DFT results

| Crystal | Space group | System | Theory | Remark | Result | experiment |
|---|---|---|---|---|---|---|
| Nb2O5 | C2/m, no. 12 | - | r2SCAN+D3(BJ) | - | total (electronic + ionic) dielectric constant 68.6 | Nb2O5 (amorphous): static permittivity = 40 |
| CrRh4CuGa2 | P4/mmm, no. 123 | at 2.5 GPa | DFT-PBEsol | - | total magnetic moment per atom 0.00 μ_B/atom | - |
| Sc4Sb3S | Cmmm, no. 65 | same cell size and shape as Sc4As3S | DFT-HSE06 | - | lowest q = 0 optical phonon frequency ν_opt (minus sign if imaginary) 79.34 1/cm | - |
| ordered In0.25Ga0.25Al0.5P | P-42m, no. 111 | - | DFT (LDA) | - | direction-averaged optical dielectric constant 9.682; n_avg (long-wavelength limit, mean over directions) 3.112 | - |
| Ca3AlN3 | P4/mmm, no. 123 | - | HSEsol | - | atomic volume 15.9 Å³/atom | - |
| HfSi2GeO8 | Cmm2 | - | optPBE-vdW | - | atomic volume 9.6 Å³/atom | - |
| Pb2Hg3Te5 | I-4m2, no. 119 | same cell size and shape as Cd2Hg3Te5 | DFT-r2SCAN | without LO-TO splitting | maximum zone-center phonon frequency (no LO-TO splitting) 161 1/cm | - |
| α-cristobalite SiO2 | - | +2% biaxial strain in (110), no Poisson relaxation | PET-MAD-S 1.6 (machine-learned potential) | - | strain energy per atom 1.665 meV per atom; ⟨σ∥⟩ (tension positive) 0.859 GPa | - |